1. titanium(IV) carbide (Fm-3m, no. 225), P trapped at a vacancy of Ti, P with 4 C neighbours, host C displaced off lattice sites, vacancy formation included, P from PH3 releasing H2, removed Ti referenced to the pure element: PBEsol on rescaled r²SCAN geometries (remark: not checked against measurements) E_sol (no ZPE) 4.58 eV, E_sol incl. r2SCAN ZPE 4.44 eV
2. a-InZnO (In:Zn = 2:1), In atom (bonded to 5 O; 3.36 Å from the defect) at an O vacancy (charge 0; the missing O was bonded to 3 In; nearest metals In at 1.3 Å, In at 1.7 Å, In at 3.4 Å, Zn at 3.5 Å and In at 3.5 Å): HSE06 on r²SCAN geometries (remark: such values missed their lab check, which had only other elements; a learned potential made the glass; the structure isn't a minimum in HSE06; it may ionize in a larger cell; includes a lasting rearrangement of the glass) ¹¹⁵In quadrupolar coupling constant C_Q -214 MHz
3. pristine Mo(110) slab, band of the C-H stretch of CH3 bonded to N (the higher in wavenumber of 2 such; 2 modes per cell) at the reacting site before the step NMe2* → NMe* + CH3* (earlier: NMe2 is adsorbed alone), cell area 1.1 nm²: r²SCAN+rVV10 (remark: such values missed their lab check in r2SCAN+rVV10) intensity-weighted harmonic frequency ΣI_iω_i/ΣI_i 2980 cm^-1, band position with Morse anharmonic correction 2827 cm^-1, harmonic vibrational frequency upon H-to-D isotopic substitution 2186 cm^-1
4. β-Si3N4(0001) with surface densities of 6.0 nm⁻² for OH and 6.0 nm⁻² for NH, band of the O-H stretch of hydrogen-bonded OH bonded to Si (the lower in wavenumber of 2 such; one mode per cell) at the reacting site after the step O-H* + Hf(NMe2)4 → O-Hf(NMe2)3* + HNMe2, cell area 1.5 nm²: DFT (PBEsol) (remark: not checked against measurements; the product may have lower forms; rough, from few k-points) infrared band strength per cell, summed over the two in-plane axes 1600 km/mol
5. diamond cubic elemental silicon, Ga_Si-Ga_Si complex, spin-polarized, total moment 1 μB at charge state -1 and 0 μB at charge state -2: HSE06 + one-dimensional multiphonon theory (remark: the pair isn't bound at some charges; other routes probably dominate; such values missed their lab check badly, and real capture can be far faster) direct NMP electron capture cross section, 300 K, charge state -1 1.4e-19 cm², direct NMP electron capture cross section, 150 K, charge state -1 7.1e-20 cm², direct NMP electron capture cross section, 450 K, charge state -1 1.7e-19 cm², electron trapping coefficient at 300 K via direct multiphonon emission, trap charge state -1 prior to capture 2.9e-12 cm³/s, E_σ for electron capture near 300 K, initial charge state q = -1 0.02 eV
6. cleavage of the Si–Si bond in the Si cluster model Si(SiH3)2(OH)-SiH3 by NH3 in water, second alternative to the lowest reaction path found, via an associative mechanism, 3 extra explicit waters, c(etchant) = 1 mol/L: LC-ωPBE-D3(BJ)/SMD//B3LYP-D4 (remark: this method missed its lab check; rough, as a constrained structure stands in for a saddle) effective activation Gibbs energy at 25 °C (maximum rise above the lowest preceding minimum, reactants included) 133.0 kJ mol⁻¹
7. Ge-Ge bond oxidation by aqueous H2O2 in wet etching of germanium (modeled as a GeH2(GeH3)-GeH3 cluster), +2 explicit H2O, 1 M etchant, 1-step oxidation: ωB97M-V/C-PCM//B3LYP-D4 (remark: this method missed its lab check; the change with temperature is unreliable; ωB97M-V's barriers for Ge and SiGe are far above those from measured etch rates) per-bond log10 TST rate (rate in s⁻¹) for 1 M etchant at T = 80 °C -13.9
8. formation of Co(CH3C(O)CHC(CH2)O)(acac)2* + OH* from Co(acac)3* + O* over Co(0001), acac: acetylacetonate: harmonic transition-state theory on r²SCAN+rVV10//rev-vdW-DF2 (remark: the same calculation in rev-vdW-DF2 missed its lab check on barriers; its magnetic state may differ from rev-vdW-DF2's; the barrier may be far too high, as the path may not begin at the reactant's lowest pose; only an estimate, as no saddle converged) 200 °C forward rate constant per site at unit coverages, log10(k/s⁻¹) 5.1, 300 °C forward rate constant per site at unit coverages, log10(k/s⁻¹) 6.5, 400 °C forward rate constant per site at unit coverages, log10(k/s⁻¹) 7.4, 300 °C reverse rate constant per site at unit coverages, log10(k/s⁻¹) 3.3